PBEsol+SOC gives A15 Ta3Sb a D(E) averaged from about 0.4 eV below to about 0.4 eV above EF of 0.446 states/eV per atom.

DFT (PBE) gives fcc Ca (Fm-3m) a D(E) averaged from about 0.4 eV below to about 0.4 eV above EF of 1.189 states/eV per atom.

PBE+D3(BJ) gives a free-standing 2D crystal of silicon ditelluride (two layers, turned 180°, Te over Si) a work function of 4.70 eV.

DFT-LDA gives a free-standing 2D crystal of indium monoselenide a calculated direct band gap of 1.534 eV.

HSE06@PBE predicts that LuYO3 (P3m1) has a calculated electronic band gap of 5.95 eV.

optB88-vdW gives Ga2NAs (Pmn21) an average volume per atom of 17.2 Å³/atom.

HSE06 hybrid DFT predicts that ordered HfSTe0.5Se0.5 (P3m1) (1 + 1 superlattice) has a calculated electronic band gap of 0.00 eV.

MS2 gives a free-standing 2D crystal of NiClBr (two layers, turned 180°, Cl over Cl) (remark: doubtful) an ionization energy of 6.10 eV.

SevenNet-0 (machine-learned potential) gives ordered BTa0.5Nb0.5O4 (Pmma) (2 + 2 superlattice) a Voigt–Reuss–Hill shear modulus of 138.6 GPa, an E_VRH of 350.4 GPa, a polycrystalline Poisson's ratio ν (Hill average) of 0.264, a polycrystalline longitudinal sound velocity of 8.217 km/s, a polycrystalline shear wave velocity of 4.653 km/s and a θD from the mean sound velocity of 736.5 K.

MACE-MPA-0+D3(BJ) (machine-learned potential) predicts that a sheet of MoSeTe (two layers, parallel, Te over Se) has a bilayer E_bind per unit area of 0.333 J/m^2.

PET-MAD-S 1.6 (machine-learned potential) gives HfTiPd2Cd2Zn2 (Pmm2) (2 + 2 superlattice) (remark: doubtful: it relaxed to a cell whose proportions differ from the given one's by over 8%) an average volume per atom of 16.9 Å³/atom.

DFT (PBE) predicts that molybdenum mononitride (P63/mmc) has a D(E) averaged from about 0.4 eV below to about 0.4 eV above EF of 0.397 states/eV per atom.

DFT (PBEsol) predicts that ordered Hg0.5Zn0.5S0.5Se0.5 (P3m1) (remark: doubtful: the gap is so narrow that the bands may be inverted) has a mh* (harmonic average over directions) of 0.082 m₀.

optB88-vdW predicts that Zr2SO (P-6m2) has a calculated electronic band gap of 0.00 eV.

MACE-MPA-0 (machine-learned potential) predicts that ordered KCl0.5I0.25Br0.25 (P2/c) (2 + 2 superlattice) has a formation energy of -1.90 eV/atom.

DFT (PBEsol) gives ordered Sn0.25Ge0.75Se0.5S0.5 (Pm) (1 + 1 superlattice) a mean nearest-neighbour (NN) distance of sulfur for a coordination number of 6 of 2.825 Å and a mean nearest-neighbour (NN) distance of selenium for a coordination number of 6 of 2.820 Å.

DFT (PBE) gives RhPdCu6N2 (P4/mmm) (2 + 2 superlattice) a formation energy of 0.22 eV/atom.

DFT (PBEsol) predicts that Ti5Nb (Cm) has a D(E) averaged from about 0.4 eV below to about 0.4 eV above EF of 1.380 states/eV per atom.

DFT (PBE) gives PdFe2 (I4/mmm) an average volume per atom of 13.3 Å³/atom.

GW (G₀W₀@PBEsol) gives ordered Mg0.5Cd0.5Te (P-4m2) a calculated electronic band gap of 2.37 eV.

HSE03 gives MoTiS4 (P-6m2) a calculated electronic band gap of 0.00 eV.

r2SCAN meta-GGA predicts that Mg2CdZnSe2S2 (C2/m) (2 + 2 superlattice) has a formation energy of -1.08 eV/atom.

PBE+D3(BJ) gives CaMgCd2Cl8 (P21/m) (2 + 2 superlattice) an average electron effective mass of 0.46 m₀.

r2SCAN meta-GGA gives a free-standing 2D crystal of molybdenum ditelluride (two layers, turned 180°, Te over Mo) a calculated direct band gap of 1.168 eV.